Calculated properties

Q: What does DFT (r2SCAN) give for TiNbMo2O6 (R3) (under 10 GPa pressure)?
A: The magnetization M is 0.29 μB/atom.

Task: estimate the DFT (r2SCAN) result for Ni3Pd3InSn (Pm) ((010) in-plane biaxial strain of +1%).
Answer: atomic volume 14.6 Å3/atom

Q: What does HSE06+D3(BJ) give for Hf2Ti2SnS10 (C2/m) ((100) in-plane biaxial strain of +0.8%)?
A: The calculated min. direct gap is 1.531 eV.

Task: estimate the hybrid DFT (HSE06) result for MgCu2SiTe4 (Amm2) (at the lattice parameters of MgCu2GeTe4).
Answer: mean density of states in a window of roughly ±0.2 eV centred on E_F 0.101 states/eV per atom

Q: What does HLE16 give for AlAsO4 (C2221) (-1% biaxial strain in the (001) plane)?
A: The calculated E_g is 4.95 eV.

Q: What does r2SCAN+rVV10 give for MoPt2S6 (C2/m)?
A: The avg. NN distance at the Mo site (6 neighbors) is 2.461 Å.

Task: estimate the DFT (r2SCAN) result for Ti2Pt3 (Cmcm).
Answer: mean density of states in a window of roughly ±0.2 eV centred on E_F 0.588 states/eV per atom

Q: What does MS-B86bl give for La2Ni3MnPb4 (P-4m2) (remark: not the ground state; doubtful)?
A: The spin polarization near the Fermi level is -6.80 %.

Q: What does rev-vdW-DF2 give for AlGaS2Se (Cmc21) ((010) in-plane biaxial strain of -1.6%)?
A: The calculated min. direct gap is 2.359 eV.

Task: estimate the DFT (PBEsol) result for Hf3ZrSb2As2 (P-6m2).
Answer: formation enthalpy -0.90 eV atom⁻¹

Task: estimate the r2SCAN+D3(BJ) result for BiSb3S3 (R-3m) ((0001) in-plane biaxial strain of +2%).
Answer: atomic volume 27.2 Å3/atom

Q: What does HSE06+D3 give for TeI4 (I41/amd)?
A: The cell parameter a is 17.35 Å, the c-axis length is 11.91 Å, the mass per unit volume is 4.705 g/cc, the average nearest-neighbor distance is 2.847 Å, the min. Te–1NN distance is 2.749 Å and the first-shell Te bond distance (max.) is 2.758 Å.
Measurements on TeI4 (phase not stated) find a density of 5.05 g/cm³ (288 K).